Simulation summary

Formula, Space group, Functional, Remark, Mixing enthalpy with respect to Cmmm PdAg5 and Cmmm PtAg5 [meV/atom]
Ag10PtPd, C2/m, rVV10, doubtful: it includes the strain energy of another functional's geometry, -1.782